Simulation summary

α-Al2O3 (R-3c), N on O's site next to interstitial H, charge -1, spin 1/2, about C1 symmetry, nucleus: O with 4 Al at 1.87 to 1.99 Å and 1 H at 2.04 Å, 2.04 Å from the atom with the most spin; HSE06 (remark: this charge is never the stable one); isotropic ¹⁷O hyperfine coupling a: -39.7 MHz; axial ¹⁷O hyperfine coupling b (A∥ = a + 2b): -9.36 MHz; quadrupole coupling eQVzz/h of ¹⁷O: 2.26 MHz; field-gradient asymmetry η: 0.47; net spin on the atom (in its Voronoi cell): 0.051 electrons; net s spin on the atom (in its PAW sphere): 0.005 electrons